Calculated properties

Ta-W-Ru compound Ta2W2Ru (C2/m, monoclinic)
functional: r2SCAN
mean distance from the Ru site to its 8 nearest neighbours: 2.761 Å